compound  space group  case  observed  method  result
YAB (YAl3(BO3)4)  R32  -  -  r2SCAN+rVV10  formation energy -3.13 eV/atom
orthorhombic RbKTeSe2  Cmc21  -  -  G₀W₀@r2SCAN  least direct gap by G0W0 from r2SCAN 1.81 eV; excess of the least direct gap over the band gap by G0W0 from r2SCAN 0.09 eV
Li3BiBr6  R3  -  -  DFT (r2SCAN)  density 4.40 g/cm³; cohesive energy 2.86 eV/atom
orthorhombic Li5ScCl8  Cmmm  -  -  DFT (r2SCAN)  volume 19.7 Å³/atom
orthorhombic indium monochloride  Cmcm  -  -  optB86b-vdW  net magnetic moment 0.00 μB/atom
BaSrNb2O6  P4/mmm  -  -  r2SCAN, from the optical spectrum  plasma energy of the free electrons 4.73 eV
tetragonal BiCdO2I  I4mm  -  -  rev-vdW-DF2  density 7.69 g/cm³; energy above competing phases 35 meV/atom
trigonal NaZr2CO2  P-3m1  wavelength: 633, thickness: 10  -  r2SCAN, from the optical spectrum  plasma energy of the free electrons 4.33 eV
orthorhombic Pd2CuH3  Immm  -  -  DFT (r2SCAN)  volume 8.4 Å³/atom
MgCdO2  Pna21  -  -  DFT (r2SCAN)  theoretical band gap 1.90 eV
rhombohedral MoTcCH  R3m  -  -  DFT (r2SCAN)  formation energy -0.03 eV/atom
orthorhombic NaSn2F5  Ccce  start: r²SCAN  -  GW (G₀W₀@r2SCAN)  theoretical band gap 5.78 eV
nepheline (NaAlSiO4)  -  no spin  NaAlSiO4 (nepheline, P63): density = 2.6 g/cm³ (specific gravity of mineral)  r2SCAN+rVV10  density 2.73 g/cm³; cohesive energy 6.01 eV/atom
CaLa3Si4  Amm2  -  -  DFT (r2SCAN)  net magnetic moment 0.00 μB/atom
trigonal BaTi3Se6  P-31m  -  -  DFT-PBEsol  volume 25.9 Å³/atom
orthorhombic radium selenide  Cmcm  -  -  r2SCAN+rVV10  net magnetic moment 0.00 μB/atom
tetragonal Y2Sc2Ge2C  I4/mmm  -  -  DFT (r2SCAN)  volume 20.8 Å³/atom
SrCu2Si2  I4/mmm  -  -  DFT-PBE  formation energy -0.36 eV/atom
rhombohedral lead uranate  R-3m  -  -  r2SCAN+rVV10  formation energy -2.69 eV/atom
rhombohedral Ca2LaPd2  R-3  -  -  DFT (r2SCAN)  Fermi velocity 2.37 10⁵ m/s
LuZnGaC2  P3m1  -  -  r2SCAN+D4  theoretical band gap 0.42 eV
orthorhombic Ti2NbO2N3  Cmcm  -  -  DFT (r2SCAN)  density 4.61 g/cm³; cohesive energy 6.59 eV/atom
NaZnP  P4/nmm  -  -  r2SCAN+rVV10  lowest optical vibration at Γ 118 cm⁻¹; highest vibration at Γ, with the longitudinal shift 326 cm⁻¹
orthorhombic Cs2NiAs2  Cmcm  -  -  r2SCAN+rVV10  formation energy -0.35 eV/atom
hexagonal WNiP2(0001)  P63/mmc  no spin  -  DFT (r2SCAN)  work function 4.54 eV
hexagonal CaYGa2Si2  P-6m2  -  -  r2SCAN, from the optical spectrum  plasma energy of the free electrons 3.91 eV
SrIn2P2  R-3m  -  -  DFT (r2SCAN)  hole mass in the heaviest direction 0.61 mₑ; holes' distance to the next band at their edge 1.15 eV; electrons' least distance to the next band, among the states near their edge 0.95 eV; holes' least distance to the next band, among the states near their edge 1.06 eV
orthorhombic CaYSi2  Amm2  -  -  r2SCAN, from the Fermi surface  mean plasma frequency 3.22 eV
half-Heusler ThPtSn  -  -  -  DD-r2SCANH with spin-orbit coupling  excess of the least direct gap over the band gap by DD-r2SCANH 0.09 eV
GaSbO4  I41md  -  -  DFT (r2SCAN)  density-of-states mass of the electrons 0.26 mₑ; electron mass in the lightest direction 0.23 mₑ; electron mass in the heaviest direction 0.28 mₑ; electrons' distance to the next band at their edge 3.29 eV; density-of-states mass of the holes 1.52 mₑ; hole mass in the lightest direction 1.40 mₑ
K2BeSiO4  I-4  -  -  DFT (r2SCAN)  electronic permittivity 2.65; lowest optical vibration 74 cm⁻¹; highest vibration at Γ, with the longitudinal shift 1039 cm⁻¹; polar coupling factor 1/ε∞ − 1/ε0 0.254
K3NaAu2P2  Pm  -  -  r2SCAN+rVV10  net magnetic moment 0.00 μB/atom